{"compound": "interstitial H at the (112)[1-10] symmetric tilt grain boundary in C11b MoSi2", "system": "boundary loaded with 4.89 solute atoms per nm²", "method": "r²SCAN", "minimum H–Mo separation [Å]": 1.90, "minimum H–Si separation [Å]": 2.31, "Bader charge of the H solute [e]": -0.29, "solute-induced expansion normal to the boundary (relative to the clean boundary) [Å]": 0.03}
{"compound": "MoN", "space_group": "Pnma", "system": "H(i), additional low-energy H_i geometry, neighbours Mo ×3 and N ×4, nearest pristine-lattice Mo site at 1.73 Å", "method": "r²SCAN", "d_min(H-Mo) [Å]": 1.74, "d_min(H-N) [Å]": 1.95}